Computed values

Compound  Case  Functional  Remark  Harmonic O-H stretching frequency [cm⁻¹]  O–H bond distance [Å]  QTAIM charge of H [e]
a-InGaZnO4 (cooled at 270 K/ps) with interstitial H  charge state +1, H forms a hydroxyl on an O with one Zn (2.09 Å) and two In neighbours (2.28, 2.52 Å), nearest other O 1.92 Å from H  r2SCAN meta-GGA  a learned potential made the glass; this method's wavenumbers just missed their lab check  3516  0.977  0.59